{"compound": "LiCr3Cl8", "space_group": "R-3m", "method": "r²SCAN+U+rVV10", "avg. Bader charge (Li) [e]": 0.91, "avg. Bader charge (Cr) [e]": 1.49, "avg. Bader charge (Cl) [e]": -0.67}
{"compound": "Ca3Ag7Al2", "space_group": "R-3m", "method": "r2SCAN", "avg. Bader charge (Ca) [e]": 1.38, "avg. Bader charge (Ag) [e]": -0.84, "avg. Bader charge (Al) [e]": 0.88}
{"compound": "Zr6CuAl", "space_group": "I4/mmm", "method": "r2SCAN", "avg. Bader charge (Zr) [e]": 0.38, "avg. Bader charge (Cu) [e]": -1.13, "avg. Bader charge (Al) [e]": -1.12}
{"compound": "alpha-K2AgF4", "method": "r2SCAN", "avg. Bader charge (K) [e]": 0.90, "avg. Bader charge (Ag) [e]": 1.21, "avg. Bader charge (F) [e]": -0.75}